DFT results

* ZrSi5Ge6 [Cm]: vdW-DF-cx volume 21 Å³/atom